Formula, Symmetry, Case, Theory, Remark, Result
InP, -, "Cr replacing In, overall spin moment 3 μB when the defect charge is 0, 4 μB when it is -1", HISS, "from an extrapolated curve; such barriers missed their lab check, and real ones can be far lower", "ΔE_b for electron capture, q = 0 (classical, from potential energy curves along the configuration coordinate) 0.75 eV; height of the crossing point above the initial-state minimum in the configuration coordinate diagram, hole capture at q = -1 0.28 eV"
m-HfO2, -, "defect pair of N replacing O and Ta replacing Hf, 4-fold Hf-coordinated O site, mean distance 2.20 Å, total magnetic moment 1 μB for q = -1 and 2 μB for q = -2", DD-r2SCAN, "the pair isn't bound at some charges; such barriers missed their lab check, and real ones can be far lower", "ΔE_b for electron capture, q = -1 (classical, from potential energy curves along the configuration coordinate) 0.01 eV; Marcus barrier height for electron trapping at the defect with charge -1 0.01 eV"
antiferrodistortive SrTiO3, -, "Re replacing Ti, overall spin moment 2 μB when the defect charge is +1, 3 μB when it is 0", DD-r2SCAN, "the carrier changes its orbital on the way; depends on the cell's size; may include a distortion of the host itself; such barriers missed their lab check, and real ones can be far lower", "ΔE_b for electron capture, q = +1 (classical, from potential energy curves along the configuration coordinate) 0.02 eV; Marcus barrier height for electron trapping at the defect with charge +1 0.02 eV; Marcus barrier for hole capture in charge state 0 0.80 eV"
GaN, -, "defect pair of Sc replacing Ga and a F interstitial defect, overall spin moment 1 μB when the defect charge is 0, 0 μB when it is -1", HSE06 hybrid DFT, "one charge is never the lowest (negative U); such barriers missed their lab check, and real ones can be far lower", "ΔE_b for electron capture, q = 0 (classical, from potential energy curves along the configuration coordinate) 0.16 eV"
rutile SnO2, -, "Bi replacing Sn, overall spin moment 0 μB when the defect charge is +1, 1 μB when it is 0", HSE06 hybrid DFT, "from an extrapolated curve; such barriers missed their lab check, and real ones can be far lower", "ΔE_b for electron capture, q = +1 (classical, from potential energy curves along the configuration coordinate) 0.04 eV; Marcus barrier height for electron trapping at the defect with charge +1 0.05 eV; Marcus barrier for hole capture in charge state 0 0.60 eV"
MgO, Fm-3m, "C on O's site, net spin 1 μB at charge -1 and 0 μB at charge -2", r2SCAN meta-GGA, "the carrier changes its orbital on the way; from an extrapolated curve; such barriers missed their lab check, and real ones can be far lower", "height of the crossing point above the initial-state minimum in the configuration coordinate diagram, hole capture at q = -2 2.21 eV"
HfZrO4, Pc, "C on O's site, on the O site with 2 Hf + 2 Zr neighbours at a mean 2.19 Å, net spin 0 μB at charge +2 and 1 μB at charge +1, in a metastable form at charge +2", r2SCAN meta-GGA, "one charge is never the lowest (negative U); from an extrapolated curve; such barriers missed their lab check, and real ones can be far lower", "ΔE_b for electron capture, q = +2 (classical, from potential energy curves along the configuration coordinate) 0.33 eV"
bixbyite In2O3, Ia-3, "Se on O's site, net spin 1 μB at charge +5 and 0 μB at charge +4", r2SCAN meta-GGA, "it has rearranged away from the named sites; one charge is never the lowest (negative U); an unsure charge correction; one charge would lose its carrier to a band; from an extrapolated curve; such barriers missed their lab check, and real ones can be far lower", "ΔE_b for electron capture, q = +5 (classical, from potential energy curves along the configuration coordinate) 0.59 eV; Marcus barrier height for electron trapping at the defect with charge +5 0.65 eV"
diamond cubic Si, Fd-3m, "Ir on Si's site, net spin 0 μB at charge +1 and 1 μB at charge 0", HISS, "from an extrapolated curve; such barriers missed their lab check, and real ones can be far lower", "ΔE_b for electron capture, q = +1 (classical, from potential energy curves along the configuration coordinate) 0.46 eV; height of the crossing point above the initial-state minimum in the configuration coordinate diagram, hole capture at q = 0 0.79 eV"
rutile (TiO2), -, "Re replacing Ti, N↑ − N↓ equivalent to 1 μB at q = +2 and 2 μB at q = +1, higher-lying local minimum at q = +1", r2SCAN meta-GGA, "depends on the cell's size; the host also self-traps holes; from an extrapolated curve; such barriers missed their lab check, and real ones can be far lower", "height of the crossing point above the initial-state minimum in the configuration coordinate diagram, hole capture at q = +1 0.31 eV; Marcus barrier for hole capture in charge state +1 0.36 eV"
baddeleyite (ZrO2), -, "Mg replacing Zr, overall spin moment 1 μB when the defect charge is -1, 0 μB when it is -2", HSE06 hybrid DFT, "one charge is never the lowest (negative U); the host also self-traps holes; from an extrapolated curve; such barriers missed their lab check, and real ones can be far lower", "height of the crossing point above the initial-state minimum in the configuration coordinate diagram, hole capture at q = -2 0.00 eV; Marcus barrier for hole capture in charge state -2 0.01 eV"
wurtzite AlN, P63mc, "W on Al's site, net spin 4 μB at charge -1 and 5 μB at charge -2", r2SCAN meta-GGA, "the carrier changes its orbital on the way; such barriers missed their lab check, and real ones can be far lower", "ΔE_b for electron capture, q = -1 (classical, from potential energy curves along the configuration coordinate) 0.16 eV; Marcus barrier height for electron trapping at the defect with charge -1 0.13 eV"